Simulation summary

| crystal | method | remark | electronic reaction energy [eV] | reaction free energy with each gas at 1 bar (200 °C) [eV] | reaction free energy with each gas at 1 bar (300 °C) [eV] | reaction free energy with each gas at 1 bar (400 °C) [eV] |
|---|---|---|---|---|---|---|
| reaction MoO2F2(g) + 3/2 N2H4(g) → Mo(s) + 3/2 N2(g) + 2 H2O(g) + 2 HF(g) | RPBE//rev-vdW-DF2 | this method missed its lab check, putting depositions too far uphill | 0.11 | -2.05 | -2.46 | -2.87 |
| reaction 4 RuAl(s) + RuH2(PF3)4(g) → 4 AlF3(s) + Ru2P(s) + 3 RuP(s) + H2(g) | optB88-vdW//rev-vdW-DF2 | this method missed its lab check, putting depositions too far uphill | -19.85 | -18.88 | -18.68 | -18.47 |